DFT results

Crystal  Case  Method  Remark  Oxygen-17 quadrupolar coupling C_Q [MHz]  Electric field gradient asymmetry parameter
amorphous InGaZnO4 generated with a cooling rate of 3 K/ps  O atom (of a hydroxyl; neighbours Ga at 2.00 Å (which has 5 O), In at 2.17 Å (6 O); H at 0.987 Å; 0.99 Å from the defect) at interstitial H (charge -1; as a hydroxyl; nearest metals Ga at 2.4 Å, In at 2.5 Å, In at 2.8 Å, In at 3.2 Å and Zn at 3.3 Å)  HSE06 on r²SCAN geometries  such values missed their lab check; a learned potential made the glass; it may ionize in a larger cell; metals trap two of the electrons, and in HSE06 such forms are almost never as stable as charge +1; includes a lasting rearrangement of the glass; the sign means little, as η is near 1  5.21  0.93